DFT results

Q: What does r2SCAN+rVV10 give for Pd(001) in contact with MgCO3(10−14)?
A: The spacing is 2.17 Å.